DFT-PBEsol gives Si replacing In (Si_In) in Pd2InGa (P4/mmm) (1 out of 8) a density of states within about 0.4 eV of the Fermi level of 0.330 states/eV per atom. hybrid DFT (HSE06) predicts that BeHgZnTe3 (Imm2) has a theoretical smallest direct gap of 1.638 eV.